Task: estimate the DFT-r2SCAN result for As1 Ga4 N3 [P3m1] ((10-10)-plane biaxial strain: +3%).
Answer: electron-phonon coupling constant λ 0.276 and electrons' mean free path at 300 K 19.55 nm

Task: estimate the DFT-r2SCAN result for Al4 Ni3 Pt1 [Cmmm].
Answer: electron-phonon coupling constant λ 0.372 and electrons' mean free path at 300 K 13.37 nm

Task: estimate the DFT-PBEsol result for ditungsten nitride [Pnnm].
Answer: electron-phonon coupling constant λ 0.930 and electrons' mean free path at 300 K 2.861 nm

Task: estimate the DFT-r2SCAN result for ordered Ti₂Si₀.₅Sn₀.₅ [C2/m] (in the Ti₄AlSn lattice).
Answer: electron-phonon coupling constant λ 0.504 and electrons' mean free path at 300 K 2.884 nm

Task: estimate the DFT-r2SCAN result for HfZrB4 [Pmma] (2 + 2 superlattice).
Answer: electron-phonon coupling constant λ 0.130 and electrons' mean free path at 300 K 45.94 nm

Q: What does DFT-r2SCAN give for Ga1 Mg1 Pd2 [Cmcm]?
A: The electron-phonon coupling constant λ is 0.486 and the electrons' mean free path at 300 K is 9.261 nm.

Q: What does DFT-r2SCAN give for La4N3 [Pm-3m]?
A: The electron-phonon coupling constant λ is 0.555 and the electrons' mean free path at 300 K is 4.312 nm.

Task: estimate the DFT-PBEsol result for Ag1 In1 Zr2 [Cmmm] (in the Zr₂ZnIn lattice).
Answer: electron-phonon coupling constant λ 0.631 and electrons' mean free path at 300 K 3.719 nm

Q: What does DFT-PBEsol give for ruthenium monosilicide [P2₁/c] (in the CoSi lattice)?
A: The electron-phonon coupling constant λ is 0.293 and the electrons' mean free path at 300 K is 8.566 nm.

Task: estimate the DFT-r2SCAN result for FeB-type titanium monosilicide.
Answer: electron-phonon coupling constant λ 0.120 and electrons' mean free path at 300 K 15.70 nm

Task: estimate the DFT-PBEsol result for Nb1 Zn1 [P2₁/m] (in the MoZn lattice).
Answer: electron-phonon coupling constant λ 0.440 and electrons' mean free path at 300 K 5.553 nm

Task: estimate the DFT-r2SCAN result for Nb1 Ta2 W5 [Pmm2].
Answer: electron-phonon coupling constant λ 0.569 and electrons' mean free path at 300 K 3.495 nm

Q: What does DFT-r2SCAN give for Ge1 Ni1 Pt2 [Fmmm] (remark: doubtful)?
A: The electron-phonon coupling constant λ is 0.118 and the electrons' mean free path at 300 K is 11.17 nm.

Q: What does DFT-r2SCAN give for Ba2 Hf1 O6 Ta1 [Fm-3m]?
A: The electron-phonon coupling constant λ is 0.208 and the electrons' mean free path at 300 K is 13.32 nm.

Task: estimate the DFT-r2SCAN result for C15 CaAl2 [Fd-3m].
Answer: electron-phonon coupling constant λ 0.338 and electrons' mean free path at 300 K 12.00 nm

Task: estimate the DFT-r2SCAN result for Au1 Ru2 Sc3 [Cmmm].
Answer: electron-phonon coupling constant λ 0.092 and electrons' mean free path at 300 K 34.76 nm

Task: estimate the DFT-PBEsol result for Hf3ZrN4 [Pmm2] (on the lattice of Hf3TiN4).
Answer: electron-phonon coupling constant λ 0.324 and electrons' mean free path at 300 K 11.60 nm

Task: estimate the DFT-r2SCAN result for BaAl2 [Fd-3m].
Answer: electron-phonon coupling constant λ 0.668 and electrons' mean free path at 300 K 5.081 nm

Task: estimate the DFT-r2SCAN result for V3 W5 [Im-3m].
Answer: electron-phonon coupling constant λ 0.212 and electrons' mean free path at 300 K 18.14 nm

Task: estimate the DFT-r2SCAN result for ordered ZrNb₀.₅Ta₀.₅N₂ [Pmm2].
Answer: electron-phonon coupling constant λ 0.621 and electrons' mean free path at 300 K 3.875 nm

Task: estimate the DFT-r2SCAN result for C5 Ti6 [C2/m].
Answer: electron-phonon coupling constant λ 0.231 and electrons' mean free path at 300 K 12.02 nm

Q: What does DFT-PBEsol give for Mo1 W2 [Fmmm]?
A: The electron-phonon coupling constant λ is 0.334 and the electrons' mean free path at 300 K is 14.92 nm.

Task: estimate the DFT-PBEsol result for Cu2 Rh1 Ta1 [I-4m2] (remark: doubtful).
Answer: electron-phonon coupling constant λ 0.402

Task: estimate the DFT-r2SCAN result for N2 Ru1 Ti1 W2 [Imm2].
Answer: electron-phonon coupling constant λ 0.369 and electrons' mean free path at 300 K 4.146 nm